Calculated properties

Sr2PtBi2 (space group C2/m) was studied in r²SCAN+rVV10, where its product of resistivity and electron mean free path along the least favourable axis equals 58.8 ×10⁻¹⁶ Ω m² and its transport spin polarisation equals 9 %. Within DFT-HSE06, NaMgMnCl6 (space group C2/c) is found to have a calculated smallest direct band-gap energy E_g,dir of 1.87 eV. La6Zn5Ge (lanthanum zinc germanide) (space group No. 65) was studied in DFT-r2SCAN, where its product of resistivity and electron mean free path along the least favourable axis equals 27.4 ×10⁻¹⁶ Ω m². Within r²SCAN+U, Sr2Fe2(PO4)3F2 (space group No. 2) is found to have an average Bader volume per Sr atom of 17.2 Å3, an average Bader volume per Fe atom of 7.3 Å3, an average Bader volume per P atom of 2.8 Å3, an average Bader volume per O atom of 15.4 Å3 and an average Bader volume per F atom of 13.8 Å3. CdZnO2 (cadmium zinc oxide) (space group No. 4) was studied in DFT-r2SCAN, where its ΔE(VB1–VB2) equals 0.04 eV. intermetallic Ce3Al (space group No. 11) was studied in DFT-r2SCAN, where its ε′(633 nm) equals -5.0 and its imaginary dielectric function ε_2(633 nm) equals 28. Rb3CaCe3S8 (rubidium calcium cerium sulfide) (space group No. 166) was studied in r²SCAN+rVV10, where its heat of formation equals -2.01 eV per atom. Pu3Ga4Al7 (space group C2/m) was studied in DFT-r2SCAN, where its average Bader volume per Pu atom equals 22.3 Å3, its average Bader volume per Ga atom equals 24.7 Å3 and its average Bader volume per Al atom equals 14.2 Å3.